Computed values

When Ga4AlP5 (space group Imm2) is calculated with PET-MAD-S 1.6 (machine-learned potential), the energy of formation is -0.56 eV/atom.
We ran DFT (r2SCAN) on ordered RuP0.5Sb0.5 (space group Pmn2_1, no. 31) (remark: doubtful: it includes the strain energy of another functional's geometry) and found that its energy of formation is -0.28 eV/atom.
We ran PET-OMat-S (machine-learned potential) on Ga2AlAs2Sb (space group Cm, no. 8) and found that its lowest optical phonon at the zone centre (negative if imaginary) is 64.16 cm⁻¹.
We ran r2SCAN+D3(BJ)-ATM on a neutral Hf vacancy in m-hafnia (24-atom supercell, O-rich conditions) (remark: doubtful: it includes the strain energy of another functional's geometry) and found that its defect formation energy is 6.01 eV.